Computed values

With r2SCAN, we obtain for the 99Ru Mössbauer spectrum of V₅MnRu₄ (space group P4/mmm, tetragonal) a mean isomer shift against Ru metal of 0.08 mm/s.
Calculations on Ba₂Cu₂ThTe₅ (space group C2/m, monoclinic) with r2SCAN+rVV10 yield a calculated least direct gap with spin-orbit coupling of 0.54 eV.